Mg2TiGeO6 in R3 was studied in r²SCAN, where its rigidity modulus equals 97 GPa and its elastic modulus (E) equals 247 GPa. Within r2SCAN+rVV10, ordered Zn6Ga0.5Al1.5Sb4Te5 in P1, no. 1 is found to have a rigidity modulus of 25 GPa and an elastic modulus (E) of 64 GPa. Within PBEsol, CuV2O6 in Pbcn, no. 60 is found to have a rigidity modulus of 47 GPa and an elastic modulus (E) of 127 GPa. V6Si5 in Ibam was studied in r²SCAN, where its rigidity modulus equals 131 GPa and its elastic modulus (E) equals 316 GPa. KYTe2 in R-3m, no. 166 was studied in r²SCAN, where its rigidity modulus equals 19 GPa and its elastic modulus (E) equals 48 GPa. Sn3Se2S in Pnma was studied in r2SCAN+rVV10, where its rigidity modulus equals 20 GPa and its elastic modulus (E) equals 49 GPa. Within r2SCAN+rVV10, TiNb2 in P-3m1, no. 164 is found to have a rigidity modulus of 43 GPa and an elastic modulus (E) of 118 GPa. wolframite-type FeNbO4 was studied in r2SCAN+U, where its rigidity modulus equals 79 GPa and its elastic modulus (E) equals 210 GPa. Ba2SrAu2Al2O5 in I4/mmm, no. 139 was studied in r²SCAN, where its rigidity modulus equals 44 GPa and its elastic modulus (E) equals 115 GPa. Li2ZnTe2 in Fdd2, no. 43 was studied in r2SCAN+rVV10, where its rigidity modulus equals 15 GPa and its elastic modulus (E) equals 38 GPa. Li2NiSi in F-43m, no. 216 was studied in PBEsol, where its rigidity modulus equals 59 GPa and its elastic modulus (E) equals 145 GPa. AlIrSe3 in R-3, no. 148 was studied in r2SCAN+rVV10, where its rigidity modulus equals 51 GPa and its elastic modulus (E) equals 132 GPa.